DFT results

1. B1 zirconium(IV) carbide, dilute limit of Cu doping: r²SCAN ΔV_rel(Cu) 9.8 Å3